Computed values

With r2SCAN, we obtain for Mg4(CN2)N2 (Pnma) (remark: has imaginary modes) a lowest phonon frequency ω_min (imaginary shown as negative) of -86 1/cm, a highest lattice vibrational frequency of 2159 1/cm and a highest LO phonon frequency at Γ of 2159 1/cm.
Calculations on BaSn3O4 (P-62c) with r2SCAN (remark: signs depend on the cell's orientation) yield an electronic part of the linear electro-optic coefficient r11 of 0.21 pm/V.
Calculations on cubic perovskite BaZrS3 with r2SCAN+rVV10 and r2SCAN yield a Froehlich coupling parameter of the electron polaron of 1.25, an electron polaron binding energy of 45 meV, a polaronic electron mass of 0.38 m_0, a hole Fröhlich parameter αh of 2.00, a polaronic binding energy of a hole of 74 meV and a polaron-renormalized hole effective mass of 1.4 m_0.
Calculations on YCo2Si2 (I4/mmm) with r2SCAN yield a single-axis rms displacement u_rms (Y, 298 K) of 0.065 Å, a single-axis rms displacement u_rms (Co, 298 K) of 0.059 Å and a single-axis rms displacement u_rms (Si, 298 K) of 0.063 Å.